{"formula": "an O vacancy near the interface of SiO2 on the polar faces of 4H-SiC (model 4)", "case": "5.1 Å into the amorphous SiO2 from interface 1, the Si face, (0001), of 4H-SiC against SiO2, total charge 0, reaction: Si-Si + a free H atom → Si• + H-Si, or a bridge of H", "xc": "RPBE", "remark": "one path at one site in one model; may include a change elsewhere in the stack; not checked against measurements", "energy of the TS with respect to the neutral site alone and an isolated hydrogen atom [eV]": 0.25, "final-state energy vs. neutral site plus a gas-phase H atom [eV]": -2.01}